Computed values

uranium technetium carbide UTc3C (Pm-3m) by PBEsol => density 12.90 g/cm³, states at Fermi level 0.50 per eV per atom
Bi2Br3Cl3 (P-31m) by HSE06 => theoretical band gap 3.65 eV
YTe5 (P4/nmm) by r2SCAN+rVV10, from the Fermi surface => mean plasma frequency 7.06 eV
AsSeI (P212121) by r2SCAN+rVV10 => hole mass in the heaviest direction 2.109 mₑ, holes' distance to the next band at their edge 0.06 eV, limited density-of-states mass of the electrons 1.35 mₑ